First-principles data

Crystal  Space group  Case  Functional  Remark  Result
BeCdSe2  #8  at 1.5 GPa  r2SCAN meta-GGA  -  lattice constant a 12.96 Å; lattice constant b 3.878 Å; lattice constant c 7.019 Å; density 5.319 g/cm³; mean distance to the nearest neighbour 2.325 Å; shortest distance from Cd to its first shell of neighbours 2.609 Å
Mg4GeSe4S  #8  -  DFT (PBEsol)  doubtful  mean electron effective mass 0.36 m_e